Computed values

[PBEsol0] monoclinic In2AlGa5N2As6 (Cm, No. 8) (remark: doubtful: it includes the strain energy of another functional's geometry): alloy formation enthalpy from the Pmm2 parent compounds InGa3NAs3 and InAl3NAs3 = -7.197 meV atom⁻¹